First-principles data

Formula  Space group  System  Theory  Result
Rh5Mg2B4  Fmmm  -  r²SCAN+SOC  electronic DOS in a window of about ±0.4 eV centered on the Fermi energy 0.291 states/eV per atom
SnAgY2  P4/mmm  Ag-site Li, 1 of 8 replaced  r²SCAN  unit-cell edge length a 5.028 Å; c-axis lattice parameter 4.018 Å; mean dopant–neighbour distance over the 14 closest atoms 3.414 Å; ΔV/V (per-atom volumes) 0.355 %
LiH2N  -  sheet  PBEsol  IP 4.37 eV
Pt8Ru  I4/mmm  (110) surface, 5.9 Å thick  PBEsol  work function φ 5.71 eV